DFT results

r2SCAN+rVV10 gives an isolated slab with 2 metal-atom layers built from bulk non-polar Pbcn HfO2 in the (100) orientation (pristine surface, indexed using lattice parameters 4.9, 5.7 and 5.2 Å) (remark: not checked against measurements; the film left that phase as it relaxed, and what it became depends on the search; the k-mesh can miss a band edge) an ionization energy averaged over both surfaces of 6.60 eV, a depth of the conduction band minimum below the vacuum level, averaged over both faces of 1.98 eV and a calculated electronic band gap (counting any surface states) of 4.62 eV.